Computed values

Sc3B2C3 (Cmmm) by r2SCAN → bulk modulus 147 GPa
Sr4MgTe5 (R-3m) by r2SCAN → ε_∞ (r2SCAN) 5.78
LaPt12 (I4/mmm) by r2SCAN → shear modulus 42.3 GPa, Young's modulus of elasticity 119 GPa
Bi2Pt3Te4 (P-3m1) by r2SCAN+D4 → bulk modulus 57 GPa
ZrTi2N3 (P3112) by r2SCAN → shear modulus 173 GPa, Young's modulus of elasticity 429 GPa
InS (Pbca) by r2SCAN → enthalpy of formation -0.70 eV/atom; vs experimental value: InS (Pnnm): formation enthalpy = -138.1 kJ/mol (298.15 K)
BaCa2NTe (P4/mmm) by PBEsol → calculated density 4.56 g/cm³, energy relative to the most stable decomposition products 192 meV per atom, electronic density of states at the Fermi level N(E_F) 0.35 per eV per atom
Ti2B16ON16(BO3)2 (P-3) by r2SCAN → enthalpy of formation -1.75 eV/atom